{"formula": "Ti2GaSi3", "sg": "C2", "xc": "r2SCAN meta-GGA", "formation enthalpy [eV/atom]": -0.44}
{"formula": "bismuth diselenide", "sg": "C2/m", "xc": "r2SCAN+rVV10", "density [g/cm³]": 7.30, "E_hull (compound itself excluded from the hull) [meV atom⁻¹]": 15, "energy of cohesion [eV/atom]": 3.00}
{"formula": "ZrCo4Al", "sg": "F-43m", "case": "no spin", "xc": "r2SCAN meta-GGA", "V/N [Å^3/atom]": 12.4}
{"formula": "Mn4Co3", "sg": "I4/mmm", "xc": "r2SCAN meta-GGA", "largest atom-resolved magnetic moment [μ_B]": 3.29, "magnetic polarization J [T]": 0.00, "unsigned degree of spin polarisation at EF [%]": 0.00, "energy by which FM order is favored over the best competing order [meV per magnetic atom]": -80}
{"formula": "YNb3O9", "sg": "P21/m", "xc": "r2SCAN meta-GGA", "net spin moment [Bohr magnetons per atom]": 0.00}
{"formula": "Mn5Fe5Ga2", "sg": "C2/m", "xc": "r2SCAN meta-GGA", "formation enthalpy [eV/atom]": -0.01}
{"formula": "dirubidium chromate", "sg": "Pnma", "xc": "r2SCAN meta-GGA", "bulk modulus B [GPa]": 28}
{"formula": "beta-sodium metagallate", "xc": "HSE06 hybrid DFT", "Δn at 193 nm (HSE06 bands)": 0.039, "refractive index n at 193 nm from the HSE06 band structure": 1.83}
{"formula": "rock-salt thorium nitride", "sg": "Fm-3m", "xc": "Eliashberg theory (on r2SCAN's linear response, with PBEsol's spin-orbit correction)", "ξ0 (clean limit) [nm]": 67, "λ × mean-squared phonon energy from r2SCAN (SOC correction included, if any) [meV²]": 567, "logarithmic moment ω_log of the Eliashberg spectral function at the r2SCAN level, after any spin-orbit correction [meV]": 20.6}
{"formula": "NaNdBr4", "sg": "P-1", "xc": "r2SCAN+rVV10", "remark": "4f levels left out", "theoretical bandgap [eV]": 3.89}
{"formula": "tantalum(II) oxide", "sg": "Pm-3m", "case": "wavelength: 633, thickness: 10", "xc": "r2SCAN, for the best-conducting or the mean polarisation", "remark": "above a zero of ε1 at 1.59 eV that is too damped to count", "first plasmon energy Ep (best-conducting or mean polarisation) [eV]": 13.42}
{"formula": "elemental phosphorus", "sg": "P-1", "case": "(1-10) face", "xc": "r2SCAN+rVV10", "E_surf [J m-2]": 0.15}
{"formula": "Sc5O5N", "sg": "C2/m", "xc": "GGA-PBEsol", "resistivity ρ at 300 K [μΩ cm]": 17.8}
{"formula": "K2NiF4-type dibarium stannate", "xc": "ensemble Monte Carlo (on r2SCAN's valleys corrected by HSE06)", "drop in electron drift velocity from its peak to its value at twice the peak field [%]": 19, "maximum electron drift velocity [10⁷ cm/s]": 1.68, "electric field to reach 90% of the maximum electron drift velocity [kV/cm]": 450, "MC-simulated electron mobility μn along the applied field [cm2/V·s]": 85, "average electron energy at 300 kV/cm [eV]": 0.082, "transient electron drift velocity averaged over the initial 50 nm at 300 kV/cm [10⁷ cm/s]": 1.20}
{"formula": "dinickel nitride", "sg": "P4/mmm", "xc": "r2SCAN meta-GGA", "density [g/cm³]": 7.79, "E_hull (compound itself excluded from the hull) [meV atom⁻¹]": 95, "energy of cohesion [eV/atom]": 4.61, "DOS(EF) [per eV per atom]": 0.66}
{"formula": "Zr2As3Se", "sg": "P4mm", "case": "(111) face", "xc": "GGA-PBEsol", "E_surf [J m-2]": 0.84}